Computed values

Task: estimate the LAK on r2SCAN geometries result for an O atom (bonded to 2 Ga and 1 Zn; 3.25 Å from the defect) at interstitial H (charge -1; as a hydroxyl; nearest metals Zn at 2.4 Å, Ga at 2.4 Å, Ga at 2.5 Å, In at 2.7 Å and Zn at 2.7 Å) in a-InGaZnO4 (cooling rate 270 K/ps) (remark: such values missed their lab check; a learned potential made the glass; the structure isn't a minimum in HSE06; it may ionize in a larger cell; metals trap two of the electrons, and in HSE06 such forms are almost never as stable as charge +1).
Answer: ¹⁷O quadrupolar coupling constant C_Q 4.87 MHz